Simulation summary

We ran optB88-vdW//rev-vdW-DF2 on SiF3I/HfSi(210) (Si termination, lattice parameters b < c < a) (remark: the same calculation in rev-vdW-DF2 missed its lab check on binding energies) and found that its harmonic free energy of adsorption at 10 Pa (200 °C) is 0.45 eV, its harmonic free energy of adsorption at 10 Pa (300 °C) is 0.69 eV and its harmonic free energy of adsorption at 10 Pa (400 °C) is 0.93 eV.
When SiF2I2 adsorbed on Si/Ti-terminated Ti5Si3(0001) is calculated with r2SCAN+rVV10//rev-vdW-DF2 (remark: the same calculation in rev-vdW-DF2 missed its lab check on binding energies; run without spin, with rev-vdW-DF2's change with spin added; the program warned about an electronic state; an adsorbate has partly split), the harmonic free energy of adsorption at 10 Pa (200 °C) is -1.38 eV, the harmonic free energy of adsorption at 10 Pa (300 °C) is -1.12 eV and the harmonic free energy of adsorption at 10 Pa (400 °C) is -0.85 eV.
We ran r2SCAN+rVV10//rev-vdW-DF2 on Al(CH3)ClI on the Al/Cu-terminated (101) facet of the θ phase of CuAl2 (remark: the same calculation in rev-vdW-DF2 missed its lab check on binding energies) and found that its harmonic free energy of adsorption at 10 Pa (200 °C) is -0.47 eV, its harmonic free energy of adsorption at 10 Pa (300 °C) is -0.20 eV and its harmonic free energy of adsorption at 10 Pa (400 °C) is 0.07 eV.
We ran RPBE//rev-vdW-DF2 on CH3NC(CH3)NCH2 adsorbed on Al/Cu-terminated η2-CuAl (001) (b < c < a axis convention) (remark: the same calculation in rev-vdW-DF2 missed its lab check on binding energies) and found that its harmonic free energy of adsorption at 10 Pa (200 °C) is -0.89 eV, its harmonic free energy of adsorption at 10 Pa (300 °C) is -0.58 eV and its harmonic free energy of adsorption at 10 Pa (400 °C) is -0.27 eV.
When AlH2Cl adsorbed on Al-terminated NiAl(100) is calculated with optB88-vdW//rev-vdW-DF2 (remark: the same calculation in rev-vdW-DF2 missed its lab check on binding energies), the harmonic free energy of adsorption at 10 Pa (200 °C) is -1.37 eV, the harmonic free energy of adsorption at 10 Pa (300 °C) is -1.12 eV and the harmonic free energy of adsorption at 10 Pa (400 °C) is -0.87 eV.